Calculated properties

- amorphous Al2O3 with 7.2 OH/nm², reaction [C6H5S]* + MoO2Cl2 → Cl* + [C6H5S]MoO2Cl at a full inhibitor layer of benzenethiol (bound by PhSH + OH* → C6H5S* + H2O; 2.7 per nm²), less one molecule per cell,, 1.11 nm² surface unit cell, gas-phase pressure of 10 Pa: transition-state theory on optB88-vdW//r2SCAN+rVV10 (remark: not checked against measurements; one patch of a glass that a learned potential made; the slab has a lower form; with estimated vibrations) Arrhenius activation energy of desorption of the gaseous product (400 °C) 0.84 eV, log10 of the rate constant of desorption of the gaseous product in s⁻¹ (400 °C) 12.0
- Cu2O(100) with 5.6 bridging OH per nm² (a model of copper's native oxide), carrying the product of O-H* + MoCl5 → O-MoCl4* + HCl, reaction MoCl4* + H2 → MoHCl3* + HCl, 1.43 nm² surface unit cell, gas-phase pressure of 10 Pa: transition-state theory on r2SCAN+rVV10 (remark: not checked against measurements) Arrhenius activation energy of desorption of the gaseous product (250 °C) 0.31 eV, log10 of the prefactor of desorption of the gaseous product in s⁻¹ (250 °C) 14.8, log10 of the rate constant of desorption of the gaseous product in s⁻¹ (250 °C) 11.8
- amorphous Si3N4 surface with 4.3 NH2 nm⁻² and 4.3 NH nm⁻², reaction [C4H11N]* + MoO2Cl2 → [C4H11N]·MoO2Cl2 at a full inhibitor layer of butylamine (bound by BuNH2 → C4H11N*; 1.7 per nm²), 1.16 nm² surface unit cell, gas-phase pressure of 10 Pa: transition-state theory on rev-vdW-DF2//r2SCAN+rVV10 (remark: not checked against measurements; its edge-sharing tetrahedra may be unusually reactive; one patch of a glass that a learned potential made; the slab has a lower form; with estimated vibrations) Arrhenius activation energy of desorption of the gaseous product (400 °C) 0.97 eV, log10 of the rate constant of desorption of the gaseous product in s⁻¹ (400 °C) 11.4
- amorphous TiO2 with 4.1 OH per nm², reaction O-H* + MoOF4 → O-MoOF3* + HF, 1.46 nm² cell, gas at 10 Pa: transition-state theory on r2SCAN+rVV10 (remark: not checked against measurements; one patch of a glass that a learned potential made) Arrhenius activation energy of desorption of the gaseous product (250 °C) 0.52 eV, log10 of the prefactor of desorption of the gaseous product in s⁻¹ (250 °C) 16.0, log10 of the rate constant of desorption of the gaseous product in s⁻¹ (250 °C) 11.1
- hydroxylated monoclinic ZrO2(-111) facet bearing 4.5 bridging OH groups per square nanometer, reaction O-H* + RuCpEt(CO)2 → O-RuEt(CO)2* + CpH (RuCpEt(CO)2 = dicarbonyl(cyclopentadienyl)(ethyl)ruthenium), 1.33 nm² surface unit cell, gas-phase pressure of 10 Pa: transition-state theory on HSE06-D3(BJ)//r2SCAN+rVV10 (remark: not checked against measurements) Arrhenius activation energy of desorption of the gaseous product (250 °C) 0.90 eV, log10 of the rate constant of desorption of the gaseous product in s⁻¹ (250 °C) 8.9
- amorphous SiO2 with 4.1 OH/nm², reaction [C4H10O3P]* + Ru(chd)(CO)3 → [C4H10O3P]Ru(chd)(CO)2* + CO (Ru(chd)(CO)3 = tricarbonyl(1,3-cyclohexadiene)ruthenium) at a full inhibitor layer of butylphosphonic acid (bound by BuPO3H2 + OH* → PC4H10O3* + H2O; 3.4 per nm²), 1.45 nm² surface unit cell, gas-phase pressure of 10 Pa: transition-state theory on rev-vdW-DF2//r2SCAN+rVV10 (remark: not checked against measurements; one patch of a glass that a learned potential made; the slab has a lower form; with estimated vibrations) Arrhenius activation energy of desorption of the gaseous product (250 °C) 0.19 eV, log10 of the rate constant of desorption of the gaseous product in s⁻¹ (250 °C) 11.6
- amorphous Si2N2O slab bearing NH2 (1.7 nm⁻²), OH (3.4 nm⁻²) and NH (3.4 nm⁻²), reaction N-H* + PCl3 → N-PCl2* + HCl, 1.18 nm² surface unit cell, gas-phase pressure of 10 Pa: transition-state theory on r2SCAN+rVV10 (remark: not checked against measurements; its edge-sharing tetrahedra may be unusually reactive; one patch of a glass that a learned potential made; the adsorbed by-product has given its proton to another atom; the slab has a lower form) Arrhenius activation energy of desorption of the gaseous product (250 °C) 0.61 eV, log10 of the prefactor of desorption of the gaseous product in s⁻¹ (250 °C) 16.5, log10 of the rate constant of desorption of the gaseous product in s⁻¹ (250 °C) 10.6
- 4H-SiC(0001) with each outermost Si atom capped by a single OH, reaction Mo(CO)6 → Mo(CO)5* + CO, 0.98 nm² surface unit cell, gas-phase pressure of 10 Pa: transition-state theory on optB88-vdW//r2SCAN+rVV10 (remark: not checked against measurements; on the hexagonally stacked one of this polytype's two terraces) Arrhenius activation energy of desorption of the gaseous product (250 °C) 0.12 eV, log10 of the rate constant of desorption of the gaseous product in s⁻¹ (250 °C) 12.6